Calculated properties

crystal, system, theory, remark, result
the reaction N2O* → N2* + O* on Rh(111) precovered with 1.9 acac per nm², "1.57 nm² cell, acac: acetylacetonate", harmonic transition-state theory on r2SCAN+rVV10//rev-vdW-DF2, the same calculation in rev-vdW-DF2 missed its lab check on clean surfaces' barriers; the slab's lower magnetic state isn't used, "log10 of the forward rate constant in s⁻¹ (200 °C) 12.1; log10 of the forward rate constant in s⁻¹ (300 °C) 12.3; log10 of the forward rate constant in s⁻¹ (400 °C) 12.5; log10 of the backward rate constant in s⁻¹ (300 °C, per site at unit coverages) -11.4; log10 of the reaction probability per collision from the gas (300 °C, if the layer doesn't block it) 0.0"
dissociation of adsorbed N2O into adsorbed N2 and O on CO-precovered Ir(111) (7.8 CO per nm²), lateral cell area: 1.03 nm², harmonic transition-state theory on RPBE//rev-vdW-DF2, "the layer rearranges into a higher form than its reference, and a lower one may exist; the reactant is unbound in this method, so this means little", log10 of the forward rate constant in s⁻¹ (200 °C) 12.6; log10 of the forward rate constant in s⁻¹ (300 °C) 12.7; log10 of the forward rate constant in s⁻¹ (400 °C) 12.7
reaction Ru(acac)2(CO)2* + H* → Ru(acac)(CO)2* + Hacac* on Ru(10-15), "Hacac: acetylacetone (enol), acac: acetylacetonate", harmonic transition-state theory on rev-vdW-DF2, "this method missed its lab check on barriers; a lower path, on which other bonds change too, may exist; the barrier may be far too high, as the path may not begin at the reactant's lowest pose; only an estimate, as no saddle converged", "log10 of the forward rate constant in s⁻¹ (200 °C, per site at unit coverages) 7.7; log10 of the forward rate constant in s⁻¹ (300 °C, per site at unit coverages) 8.9; log10 of the forward rate constant in s⁻¹ (400 °C, per site at unit coverages) 9.8"
"elimination of one (CH3)3CN ligand from surface-bound Mo((CH3)3CN)2(N(CH3)2)2, leaving Mo((CH3)3CN)(N(CH3)2)2* and (CH3)3CN* on Mo(110) with a 14.3 Al/nm² precoverage", lateral cell area: 1.75 nm², harmonic transition-state theory on optB88-vdW//rev-vdW-DF2, "the same calculation in rev-vdW-DF2 missed its lab check on clean surfaces' barriers; the saddle has no imaginary mode on a rigid slab; may be too fast, as any rise to the separated fragments isn't counted", log10 of the forward rate constant in s⁻¹ (200 °C) 6.4; log10 of the forward rate constant in s⁻¹ (300 °C) 7.4; log10 of the forward rate constant in s⁻¹ (400 °C) 8.1; log10 of the reaction probability per collision from the gas (300 °C) 0.0